First-principles data

vdW-DF-cx run on Pt2Au in I4/mmm finished: density of states within about 0.2 eV of the Fermi energy = 1.303 states/eV per atom, ⟨vF⟩ = 3.490 10⁵ m/s
HSE12s run on V3Pd5 in Cmmm, Nb substituting for V (next to 8 Pd and 4 V), 1 in 12 finished: density of states within about 0.4 eV of the Fermi energy = 0.696 states/eV per atom
DFT-LDA run on Ca3TaN3 in Cmcm, No. 63, neutral Ta self-interstitial, 28-atom cell, chemical potentials of the pure elements (remark: doubtful: it includes the strain energy of another functional's geometry) finished: energy of formation = 4.31 eV
HISS run on SrPd2P4 in I4/mmm, No. 139 finished: density of states within about 0.2 eV of the Fermi energy = 0.064 states/eV per atom
PET-OMat-S (machine-learned potential) run on ordered GaP0.125As0.75Sb0.125 in Pm, No. 6, neutral As vacancy (site 1 of 6), 32-atom cell, chemical potentials of the pure elements finished: energy of formation = 2.70 eV
MGGAC run on Rh3PtAl4 in P4/mmm, neutral Pt-on-Al antisite (next to 8 Rh), 32-atom cell finished: density of states within about 0.4 eV of the Fermi energy = 0.371 states/eV per atom
optPBE-vdW run on Co8Si in I4/mmm (remark: doubtful: it includes the strain energy of another functional's geometry) finished: E_form = -0.08 eV atom⁻¹
GGA-PBEsol run on Sr4RhAg in C2/c, No. 15, (001) facet, film 11.5 angstroms in thickness finished: density of states within about 0.2 eV of the Fermi energy = 0.714 states/eV per atom